At the HSE06 level, FeGaMo in Imm2, orthorhombic (spins parallel) (remark: doubtful: it relaxed to a cell whose proportions differ from the given one's by over 8%) shows a net magnetization of 0.9 μ_B/atom.
At the LDA level, F3InNi in Pm-3m, cubic shows a net magnetization of 0.0 μ_B/atom.
At the MGGAC level, EuOBr in P4/nmm (+0.8% uniaxial strain along [001]) shows a net magnetization of 2.0 μ_B/atom.
At the HSE06 level, LaNiO2 in R-3m, rhombohedral (on the lattice of GdNiO2) shows a net magnetization of 0.2 μ_B/atom.
According to r2SCAN+D3(BJ), LiP2VS6 in P2/c (remark: not the ground state) has a net magnetization of 0.2 μ_B/atom.
At the WC level, MnAu2Ag6 in P-1 (+1% uniaxial strain along [100]) shows a net magnetization of 0.5 μ_B/atom.
At the r2SCAN level, LaCoGe in P4/nmm (spins alternating (100) planes) shows a net magnetization of 0.0 μ_B/atom.
According to revTPSS, RuTi2 in P-3m1, trigonal has a net magnetization of 0.3 μ_B/atom.
According to HSE06, InMg2MoO6 in R3, rhombohedral (+2% biaxial strain in the (0001) plane) has a net magnetization of 0.1 μ_B/atom.
According to rVV10, HfS4V in P-3m1, trigonal has a net magnetization of 0.2 μ_B/atom.
At the PBEsol level, GaGe3Mn4 in R3, rhombohedral (+2.4% biaxial strain in the (10-10) plane) shows a net magnetization of 0.9 μ_B/atom.
According to PBEsol, CoIn6Ni in P4/mmm, tetragonal has a net magnetization of 0.1 μ_B/atom.
At the HSE06 level, titanium(III) oxyfluoride in P41212, tetragonal shows a net magnetization of 0.3 μ_B/atom.
According to PBEsol, CrNi3Pt4 in I4/mmm, tetragonal (-1.2% uniaxial strain along [001]) has a net magnetization of 0.5 μ_B/atom.
According to r2SCAN, AuFe4Mo in F-43m, cubic (remark: doubtful) has a net magnetization of 1.4 μ_B/atom.
According to r2SCAN, FeO6Sc2V in R3, rhombohedral has a net magnetization of 0.7 μ_B/atom.
According to PBEsol, Co2NiRu3 in Amm2, orthorhombic (+3% biaxial strain in the (100) plane) has a net magnetization of 0.4 μ_B/atom.
According to OFR2, BCFeHf in P4/nmm, tetragonal (+1.5% biaxial strain in the (001) plane) (remark: not the ground state) has a net magnetization of 0.3 μ_B/atom.
At the PBEsol level, Ba3O7V2 in I4/mmm, tetragonal shows a net magnetization of 0.0 μ_B/atom.
At the PBEsol+SOC level, FeNiPt6 in P4/mmm, tetragonal (+2% biaxial strain in the (001) plane) shows a net magnetization of 0.6 μ_B/atom.
According to PBEsol, MnAl2 in P4/mmm (spins parallel) (remark: doubtful) has a net magnetization of 0.3 μ_B/atom.
At the HSE06 level, A-type cerium sesquioxide (-4.5% biaxial strain in the (11-20) plane) shows a net magnetization of 0.4 μ_B/atom.
According to PBEsol, CrFePt2 in Pmma, orthorhombic (remark: doubtful) has a net magnetization of 0.5 μ_B/atom.
According to HISS, Au3Ni5 in I-4m2 (spins ferromagnetic) has a net magnetization of 0.6 μ_B/atom.
At the HSE06 level, Hf2VS2Se4 in P3m1 (on the lattice of Hf2TaS2Se4) shows a net magnetization of 0.1 μ_B/atom.
According to r2SCAN, O4Pb2V in I4/mmm, tetragonal has a net magnetization of 0.1 μ_B/atom.
At the PBEsol level, F6MoNi in R-3, rhombohedral (+2.4% uniaxial strain along [0001], other dimensions held) shows a net magnetization of 0.0 μ_B/atom.
According to r2SCAN, Fe2LuO5Sr in P4/mmm, tetragonal has a net magnetization of 0.9 μ_B/atom.
At the PBEsol level, praseodymium oxysulfide in P-3m1, trigonal (+1% biaxial strain in the (11-20) plane) shows a net magnetization of 0.8 μ_B/atom.
According to PBEsol+SOC, Ni2NpPb2 in I4/mmm, tetragonal has a net magnetization of 0.0 μ_B/atom.
As measured, GaMn3 (I4/mmm) has a saturation moment per atom of 0.1 μB (D0_22). At the PBEsol level, D022-GaMn3 (remark: not the ground state) shows a net magnetization of 1.2 μ_B/atom.
According to v2-sregTM, HfS6TaV in R3, rhombohedral (on the lattice of VHfTaSe6) has a net magnetization of 0.2 μ_B/atom.